DFT results

LDA run on Cl (Cmce), +0.75% uniaxial deformation along [100] finished: computed energy band gap = 2.5 eV
PBEsol run on CoH6K2Ni (P-3m1) finished: computed energy band gap = 0.0 eV
evGW0@PBEsol run on CaOTeZn (P6_3mc) finished: computed energy band gap = 2.8 eV
PBEsol run on GePtSiTi2 (I4/m) finished: computed energy band gap = 0.0 eV